First-principles data

Within r2SCAN meta-GGA, a hydroxyl's H at interstitial H (charge -1; with two electrons trapped on metals) in melt-quenched amorphous InGaZnO₄ (quench rate 3 K/ps) (remark: such values missed their lab check, which had only other elements; a learned potential made the glass; some sites may ionize in a larger cell; some sites aren't minima in HSE06; most sites include a lasting rearrangement of the glass; most sites are probably less stable than at charge +1) is found to have an absolute ²H quadrupole coupling constant C_Q, averaged over 28 sites of 0.236 MHz, a magnitude of the ²H NQCC C_Q, lowest of 28 sites of 0.136 MHz, a magnitude of the ²H NQCC C_Q, highest of 28 sites of 0.312 MHz, a 1σ variation over 28 sites in the unsigned ²H NMR quadrupolar coupling C_Q of 0.047 MHz, an avg. absolute ²H QCC (C_Q, 3 sites, attached O bonded to 1 Ga + 1 Zn) of 0.228 MHz and an avg. absolute ²H QCC (C_Q, 3 sites, attached O bonded to 2 In + 1 Zn) of 0.224 MHz.